DFT results

| Compound | Case | Functional | Remark | Result |
|---|---|---|---|---|
| (001) face of silicon (2×1 structure, rest of the surface covered with H) | band of the umbrella of SiH3 bonded to Ge (mixed with the umbrella of SiH3 bonded to Si; one mode per cell) at the reacting site after the step Si2H6(g) → SiH3* + SiH3* (at neighbouring atoms of two dimers in one row (bare Si and bare Ge)), cell area 2.4 nm² | rev-vdW-DF2 | the product may have lower forms | harmonic wavenumber 819 1/cm |
| (101) surface of α-cristobalite SiO$_2$ with 4.9 Q³ silanols/nm² | band of the skeletal bend at CH bonded to two C and Hf (mixed with the bend of CH bonded to two C and Hf; skeletal bend at Hf bonded to five C, two N and O; the higher in wavenumber of 2 such; 2 modes per cell) at the reacting site after the step O-H* + HfCp(NMe2)3 → O-Hf(C5H5)(NMe2)2* + HNMe2, cell area 1.6 nm² | PBEsol | such values missed their lab check in r2SCAN+rVV10; the product may have lower forms | intensity-weighted band centre (harmonic) 831 1/cm |